Calculated properties

When an O atom (bonded to 1 In, 1 Ga and 1 Zn; 1.65 Å from the defect) at two interstitial H from a split H2 (charge 0; as one H on metal and a hydroxyl; the metals nearest to either H are Zn at 1.7 Å, Zn at 1.7 Å, Zn at 2.3 Å, Ga at 2.4 Å and Ga at 2.6 Å) in amorphous InGaZnO4 of low density (5.53 g/cm³) is calculated with DFT-r2SCAN (remark: such values missed their lab check; a learned potential made the glass), the quadrupole coupling C_Q of ¹⁷O is 4.91 MHz and the field-gradient asymmetry η is 0.51.
We ran DFT-r2SCAN on an O atom (bonded to 4 In; 3.39 Å from the defect) at interstitial H (charge -1; as H on metal; nearest metals In at 1.8 Å, In at 1.9 Å, In at 3.1 Å, In at 3.3 Å and Ga at 3.4 Å) in amorphous In-Ga-Zn-O (In:Ga:Zn = 3:1:1) (remark: such values missed their lab check; a learned potential made the glass; usually not the lowest form at this charge) and found that its quadrupole coupling C_Q of ¹⁷O is 2.00 MHz and its field-gradient asymmetry η is 0.82.
When an O atom (bonded to 4 Zn; 3.78 Å from the defect) at an O vacancy holding one H (charge -1; as H on metal; the missing O was bonded to 1 Ga and 2 Zn; nearest metals Ga at 1.5 Å, Zn at 1.5 Å, Zn at 1.9 Å, Zn at 3.1 Å and Zn at 3.2 Å) in amorphous GaZnO_x (Ga/Zn = 1/5) is calculated with LAK on r2SCAN geometries (remark: such values missed their lab check; a learned potential made the glass; it may ionize in a larger cell; metals trap two of the electrons, and in HSE06 such forms are almost never as stable as charge +1), the quadrupole coupling C_Q of ¹⁷O is 1.94 MHz.
We ran LAK on r2SCAN geometries on an O atom (bonded to 1 Ga and 2 Zn; 3.13 Å from the defect) at an O vacancy (charge 0; the missing O was bonded to 1 Ga and 2 Zn; nearest metals Zn at 1.3 Å, Ga at 1.6 Å, Zn at 2.2 Å, Zn at 3.4 Å and Ga at 3.4 Å) in amorphous GaZnO_x (Ga/Zn = 1/2) (remark: such values missed their lab check; a learned potential made the glass) and found that its quadrupole coupling C_Q of ¹⁷O is 4.10 MHz.
We ran DFT-r2SCAN on an O atom (bonded to 1 In and 3 Zn; 3.36 Å from the defect) at an O vacancy holding two H (charge 0; as two H on metals; the missing O was bonded to 2 In and 2 Zn; nearest metals Zn at 2.1 Å, Zn at 2.1 Å, In at 2.2 Å, In at 2.8 Å and Zn at 3.2 Å) in amorphous In-Zn oxide (In:Zn = 1:5) (remark: such values missed their lab check; a learned potential made the glass) and found that its quadrupole coupling C_Q of ¹⁷O is 2.28 MHz and its field-gradient asymmetry η is 0.66.
When an O atom (bonded to 2 Ga and 2 Zn; 2.93 Å from the defect) at an O vacancy holding two H (charge +2; as one H on metal and a hydroxyl; the missing O was bonded to 3 Ga; nearest metals Ga at 1.8 Å, Ga at 1.8 Å, Ga at 2.5 Å, Ga at 3.3 Å and Ga at 3.4 Å) in amorphous GaZnO_x (Ga/Zn = 5/1) is calculated with HSE06 on r2SCAN geometries (remark: such values missed their lab check; a learned potential made the glass), the quadrupole coupling C_Q of ¹⁷O is 3.98 MHz.
We ran DFT-r2SCAN on an O atom (of a hydroxyl; neighbours Zn at 2.02 Å (which has 4 O), In at 2.19 Å (5 O), In at 2.35 Å (6 O); H at 0.988 Å; 0.99 Å from the defect) at two interstitial H from a split H2 (charge 0; as one H on metal and a hydroxyl; the metals nearest to either H are In at 1.8 Å, Zn at 2.3 Å, In at 2.6 Å, In at 2.8 Å and In at 3.2 Å) in amorphous In-Zn oxide (In:Zn = 5:1) (remark: such values missed their lab check; a learned potential made the glass) and found that its quadrupole coupling C_Q of ¹⁷O is -4.33 MHz and its field-gradient asymmetry η is 0.51.
We ran DFT-r2SCAN on an O atom (bonded to 1 In and 2 Ga at 1.82 to 2.26 Å) (the lower in coupling of 2 such) in amorphous In-Ga-Zn oxide (In:Ga:Zn = 2:3:1) (defect-free, quenched sample 3) (remark: such values missed their lab check; a learned potential made the glass) and found that its quadrupole coupling C_Q of ¹⁷O is 4.88 MHz and its field-gradient asymmetry η is 0.67.
We ran HSE06 on r2SCAN geometries on an O atom (bonded to 2 In and 2 Zn; 2.58 Å from the defect) at an O vacancy (charge +2; the missing O was bonded to 3 In and 1 Zn; nearest metals In at 2.0 Å, Zn at 2.2 Å, In at 2.4 Å, In at 2.5 Å and In at 3.5 Å) in amorphous InZnO_x (In/Zn = 1/1) (remark: such values missed their lab check; a learned potential made the glass) and found that its quadrupole coupling C_Q of ¹⁷O is 2.77 MHz.
When an O atom (bonded to 3 In; to 3 In and 1 Ga without the defect; 3.46 Å from the defect) at interstitial H (charge +1; as a hydroxyl; nearest metals In at 2.5 Å, In at 2.6 Å, In at 2.7 Å, In at 2.7 Å and Ga at 3.2 Å) in amorphous InGaO_x (In/Ga = 2/1) is calculated with DFT-r2SCAN (remark: such values missed their lab check; a learned potential made the glass), the quadrupole coupling C_Q of ¹⁷O is 3.52 MHz and the field-gradient asymmetry η is 0.47.
When an O atom (bonded to 1 In and 2 Ga; 3.63 Å from the defect) at an O vacancy holding two H (charge +2; as one H on metal and a hydroxyl; the missing O was bonded to 3 Ga; nearest metals Ga at 1.8 Å, Ga at 2.3 Å, Ga at 2.7 Å, Ga at 3.0 Å and Ga at 3.0 Å) in amorphous InGaO_x (In/Ga = 1/2) is calculated with LAK on r2SCAN geometries (remark: such values missed their lab check; a learned potential made the glass), the quadrupole coupling C_Q of ¹⁷O is 5.69 MHz.
When an O atom (bonded to 1 In and 2 Zn; to 2 In and 2 Zn without the defect; 2.28 Å from the defect) at an O vacancy holding two H (charge +2; as one H on metal and a hydroxyl; the missing O was bonded to 1 Ga and 3 Zn; nearest metals Zn at 1.9 Å, Zn at 2.0 Å, Zn at 2.3 Å, Ga at 3.1 Å and Zn at 3.4 Å) in amorphous In-Ga-Zn-O (In:Ga:Zn = 2:1:3) is calculated with HSE06 on r2SCAN geometries (remark: such values missed their lab check; a learned potential made the glass), the quadrupole coupling C_Q of ¹⁷O is 3.76 MHz.
When an O atom (bonded to 2 In and 2 Zn; 3.38 Å from the defect) at an O vacancy (charge +2; the missing O was bonded to 4 Zn; nearest metals Zn at 2.0 Å, Zn at 2.1 Å, Zn at 2.3 Å, Zn at 2.5 Å and Zn at 3.5 Å) in amorphous InZnO_x (In/Zn = 1/2) is calculated with LAK on r2SCAN geometries (remark: such values missed their lab check; a learned potential made the glass; includes a lasting rearrangement of the glass), the quadrupole coupling C_Q of ¹⁷O is -1.90 MHz.
When an O atom (bonded to 2 Ga and 1 Zn at 1.84 to 2.05 Å) in amorphous GaZnO_x (Ga/Zn = 2/1) (defect-free, quenched sample 5) is calculated with HSE06 on r2SCAN geometries (remark: such values missed their lab check; a learned potential made the glass), the quadrupole coupling C_Q of ¹⁷O is -5.35 MHz.
We ran DFT-r2SCAN on an O atom (bonded to 1 In and 2 Zn; to 2 In and 2 Zn without the defect; 1.74 Å from the defect) at an O vacancy holding two H (charge +2; as one H on metal and a hydroxyl; the missing O was bonded to 2 In and 1 Ga; nearest metals Ga at 1.8 Å, In at 2.3 Å, In at 2.4 Å, Zn at 3.4 Å and Zn at 3.7 Å) in amorphous In-Ga-Zn-O (In:Ga:Zn = 5:1:6) (remark: such values missed their lab check; a learned potential made the glass) and found that its quadrupole coupling C_Q of ¹⁷O is 3.53 MHz and its field-gradient asymmetry η is 0.37.
We ran DFT-r2SCAN on an O atom (bonded to 1 In and 2 Ga; 2.67 Å from the defect) at an O vacancy with one H 3.1 Å away (charge -1; as H on metal; the missing O was bonded to 2 Ga and 1 Zn; the metals nearest to the vacant site are In at 1.8 Å, Zn at 2.1 Å, Ga at 2.7 Å, In at 3.0 Å and Ga at 3.1 Å) in amorphous In-Ga-Zn-O (In:Ga:Zn = 1:1:2) (remark: such values missed their lab check; a learned potential made the glass; it may ionize in a larger cell; metals trap two of the electrons, and in HSE06 such forms are almost never as stable as charge +1) and found that its quadrupole coupling C_Q of ¹⁷O is 5.83 MHz and its field-gradient asymmetry η is 0.37.
When an O atom (bonded to 3 Ga; 2.92 Å from the defect) at an O vacancy (charge 0; the missing O was bonded to 1 In and 2 Ga; nearest metals Ga at 1.6 Å, Ga at 2.1 Å, In at 2.2 Å, Ga at 3.0 Å and Ga at 3.3 Å) in amorphous InGaO_x (In/Ga = 1/5) is calculated with LAK on r2SCAN geometries (remark: such values missed their lab check; a learned potential made the glass), the quadrupole coupling C_Q of ¹⁷O is 4.50 MHz.
We ran LAK on r2SCAN geometries on an O atom (bonded to 4 Zn; 3.22 Å from the defect) at interstitial H (charge +1; as a hydroxyl; nearest metals Zn at 2.4 Å, Zn at 2.5 Å, Zn at 2.7 Å, In at 2.8 Å and Zn at 3.0 Å) in amorphous In-Zn oxide (In:Zn = 1:3) (remark: such values missed their lab check; a learned potential made the glass) and found that its quadrupole coupling C_Q of ¹⁷O is -2.04 MHz.
We ran HSE06 on r2SCAN geometries on an O atom (bonded to 3 In, 1 Ga and 1 Zn at 1.90 to 2.60 Å) in amorphous In-Ga-Zn oxide (In:Ga:Zn = 2:1:1) (defect-free, quenched sample 8) (remark: such values missed their lab check; a learned potential made the glass; the sign means little, as η is near 1) and found that its quadrupole coupling C_Q of ¹⁷O is 1.65 MHz.
When an O atom (bonded to 1 In and 2 Ga; 3.13 Å from the defect) at an O vacancy (charge +2; the missing O was bonded to 2 In and 1 Ga; nearest metals Ga at 2.3 Å, In at 2.5 Å, In at 2.6 Å, Zn at 2.9 Å and In at 3.1 Å) in amorphous In-Ga-Zn-O (In:Ga:Zn = 3:2:1) is calculated with LAK on r2SCAN geometries (remark: such values missed their lab check; a learned potential made the glass), the quadrupole coupling C_Q of ¹⁷O is 3.65 MHz.
We ran HSE06 on r2SCAN geometries on an O atom (bonded to 4 In; 3.19 Å from the defect) at an O vacancy (charge 0; the missing O was bonded to 3 In; nearest metals In at 1.6 Å, In at 2.2 Å, In at 2.6 Å, In at 2.8 Å and Ga at 3.0 Å) in amorphous InGaO_x (In/Ga = 3/1) (remark: such values missed their lab check; a learned potential made the glass) and found that its quadrupole coupling C_Q of ¹⁷O is 3.94 MHz.
When an O atom (bonded to 4 In; 3.34 Å from the defect) at interstitial H (charge -1; as a hydroxyl; nearest metals In at 2.6 Å, In at 2.6 Å, In at 2.8 Å, In at 2.9 Å and Zn at 2.9 Å) in amorphous In-Ga-Zn-O (In:Ga:Zn = 10:1:1) is calculated with LAK on r2SCAN geometries (remark: such values missed their lab check; a learned potential made the glass; metals trap two of the electrons, and in HSE06 such forms are almost never as stable as charge +1; includes a lasting rearrangement of the glass), the quadrupole coupling C_Q of ¹⁷O is 2.81 MHz.
We ran DFT-r2SCAN on an O atom (bonded to 2 In and 1 Ga; 1.26 Å from the defect) at interstitial H (charge +1; as a hydroxyl; nearest metals Ga at 2.4 Å, Ga at 2.5 Å, In at 2.6 Å, In at 2.6 Å and In at 2.7 Å) in amorphous InGaO_x (In/Ga = 1/1) (remark: such values missed their lab check; a learned potential made the glass) and found that its quadrupole coupling C_Q of ¹⁷O is 1.97 MHz and its field-gradient asymmetry η is 0.28.
When an O atom (bonded to 3 In; 2.58 Å from the defect) at interstitial H (charge -1; as H on metal; nearest metals In at 1.9 Å, In at 2.0 Å, In at 2.7 Å, In at 2.9 Å and In at 3.5 Å) in amorphous In-Ga-Zn-O (In:Ga:Zn = 4:1:1) is calculated with HSE06 on r2SCAN geometries (remark: such values missed their lab check; a learned potential made the glass; usually not the lowest form at this charge), the quadrupole coupling C_Q of ¹⁷O is 5.72 MHz.
When an O atom (bonded to 2 Ga and 2 Zn; 3.01 Å from the defect) at an O vacancy (charge 0; the missing O was bonded to 2 Ga and 1 Zn; nearest metals Ga at 1.5 Å, Ga at 1.6 Å, Zn at 1.9 Å, Ga at 3.5 Å and Zn at 3.5 Å) in amorphous In-Ga-Zn-O (In:Ga:Zn = 1:3:2) is calculated with DFT-r2SCAN (remark: such values missed their lab check; a learned potential made the glass; the sign means little, as η is near 1), the quadrupole coupling C_Q of ¹⁷O is -2.39 MHz and the field-gradient asymmetry η is 0.92.
We ran LAK on r2SCAN geometries on an O atom (bonded to 1 In and 2 Ga; 2.98 Å from the defect) at interstitial H (charge -1; as H on metal; nearest metals Ga at 1.8 Å, In at 1.9 Å, Ga at 2.2 Å, Ga at 3.2 Å and Ga at 3.3 Å) in amorphous In-Ga-Zn oxide (In:Ga:Zn = 1:4:1) (remark: such values missed their lab check; a learned potential made the glass; usually not the lowest form at this charge; includes a lasting rearrangement of the glass) and found that its quadrupole coupling C_Q of ¹⁷O is -5.61 MHz.
We ran DFT-r2SCAN on an O atom (bonded to 2 In and 2 Zn at 1.96 to 2.28 Å) in amorphous InZnO_x (In/Zn = 2/1) (defect-free, quenched sample 6) (remark: such values missed their lab check; a learned potential made the glass) and found that its quadrupole coupling C_Q of ¹⁷O is 4.07 MHz and its field-gradient asymmetry η is 0.41.
We ran LAK on r2SCAN geometries on an O atom (bonded to 2 Ga and 2 Zn; 3.39 Å from the defect) at an O vacancy (charge 0; the missing O was bonded to 2 Ga and 1 Zn; nearest metals Ga at 1.6 Å, Ga at 1.9 Å, Zn at 2.6 Å, Ga at 3.0 Å and Ga at 3.1 Å) in amorphous In-Ga-Zn-O (In:Ga:Zn = 1:2:1) (remark: such values missed their lab check; a learned potential made the glass) and found that its quadrupole coupling C_Q of ¹⁷O is -3.59 MHz.
We ran HSE06 on r2SCAN geometries on an O atom (bonded to 3 In at 2.04 to 2.11 Å) (the higher in coupling of 2 such) in am-In2O3 (defect-free, quenched sample 5) (remark: such values missed their lab check; a learned potential made the glass) and found that its quadrupole coupling C_Q of ¹⁷O is 5.61 MHz.
When an O atom (bonded to 2 In and 1 Ga; to 2 In, 1 Ga and 1 Zn without the defect; 2.37 Å from the defect) at an O vacancy (charge +2; the missing O was bonded to 2 In and 1 Zn; nearest metals Zn at 2.2 Å, In at 2.3 Å, In at 2.4 Å, Zn at 2.7 Å and In at 3.0 Å) in amorphous In-Ga-Zn oxide (In:Ga:Zn = 3:1:2) is calculated with HSE06 on r2SCAN geometries (remark: such values missed their lab check; a learned potential made the glass; includes a lasting rearrangement of the glass), the quadrupole coupling C_Q of ¹⁷O is 6.79 MHz.
We ran HSE06 on r2SCAN geometries on an O atom (bonded to 3 Ga at 1.87 to 2.07 Å) in am-Ga2O3 (defect-free, quenched sample 7) (remark: such values missed their lab check; a learned potential made the glass; the sign means little, as η is near 1) and found that its quadrupole coupling C_Q of ¹⁷O is -4.81 MHz.
When an O atom (bonded to 1 Ga and 3 Zn; 3.29 Å from the defect) at interstitial H (charge +1; as a hydroxyl; nearest metals Zn at 2.3 Å, Ga at 2.6 Å, Ga at 2.7 Å, In at 2.9 Å and Zn at 2.9 Å) in amorphous In-Ga-Zn-O (In:Ga:Zn = 1:1:4) is calculated with LAK on r2SCAN geometries (remark: such values missed their lab check; a learned potential made the glass), the quadrupole coupling C_Q of ¹⁷O is -2.94 MHz.